Crystal, Space group, System, Functional, Remark, Result
α-GeSe, -, interstitial silicon, HSE, this charge state isn't settled, "distance from the Si atom to its nearest neighbour, Se (charge +4) 2.28 Å; distance from the Si atom to its nearest neighbour, Se (charge +2) 2.27 Å; distance from the Si atom to its nearest neighbour, Se (charge 0) 2.26 Å"
2H-WSe2, "P6_3/mmc, #194", interstitial silicon, HSE, -, "distance from the Si atom to its nearest neighbour, Se (charge 0) 2.09 Å; distance from the Si atom to its nearest neighbour, Se (charge -2) 2.09 Å"